* Mg2Y3Al [P-3m1]: vdW-DF-cx formation energy -0.23 eV/atom
* HfZrTiTe6 [Cm], +2% uniaxial strain along [010], other dimensions held: rev-vdW-DF2 density of states within about 0.2 eV of the Fermi level 0.372 states/eV per atom, energy relative to the unstrained cell 2.510 meV/atom, uniaxial stress, positive in tension 1.446 GPa
* ZrPtS4 [P-1]: MACE-MPA-0+D3(BJ) (machine-learned potential) formation energy -0.95 eV/atom
* L10 RhV: GGA-PBEsol density of states within about 0.2 eV of the Fermi level 1.077 states/eV per atom, mean Fermi velocity 4.431 10⁵ m/s
* Cr2TaTiN4 [Pmm2], at 4.5 GPa: r2SCAN meta-GGA (remark: doubtful) volume 9.5 Å³/atom
* Ta2GaInO8 [Cm]: r2SCAN meta-GGA volume 13.4 Å³/atom
* BiCd2AcO6 [R3], -3.6% biaxial strain in the (0001) plane: r2SCAN meta-GGA mean electron effective mass 0.30 m_e
* La2NiSe4 [Fmmm]: HSE06 hybrid DFT calculated band gap 1.27 eV
* ScBiO4 [Cmmm], at 4 GPa: HSE06 hybrid DFT calculated smallest direct gap 2.075 eV, hole mass (harmonic mean over directions) 1.554 m_e
* UPSe [P4/nmm]: rVV10 formation energy -1.04 eV/atom
* Ti3MoRu3Co [P4mm], +3% biaxial strain in the (100) plane, other dimensions held: HSEsol calculated band gap 0.00 eV
* AlCuAgMn [F-43m]: mBEEF density of states within about 0.2 eV of the Fermi level 0.343 states/eV per atom, mean Fermi velocity 8.133 10⁵ m/s, spin polarisation near the Fermi level -24.20 %, largest spin moment on one atom 3.955 μB